reaction Rh(C2H4)* → Rh* + C2H4* on Al/Rh-terminated RhAl(110)
functional: r2SCAN+rVV10//rev-vdW-DF2
remark: the same calculation in rev-vdW-DF2 missed its lab check
activation energy from the adsorbed reactant: 0.64 eV

Al(acac)* → Al* + acac* on the Ru(0001) surface, acac: acetylacetonate
functional: rev-vdW-DF2
remark: this method missed its lab check; DFT didn't follow the whole path
activation energy from the adsorbed reactant: 1.19 eV